Computed values

| crystal | symmetry | theory | elastic constant C33 [GPa] | elastic constant C44 [GPa] | Hill-averaged Poisson ratio | polycrystalline P-wave velocity [km/s] | transverse sound velocity vt of the polycrystalline aggregate [km/s] | Debye temperature from elastic wave velocities [K] |
|---|---|---|---|---|---|---|---|---|
| PdMo8 | I4/mmm, No. 139 | PBEsol | 420.0 | 85.14 | 0.360 | 5.932 | 2.773 | 374.1 |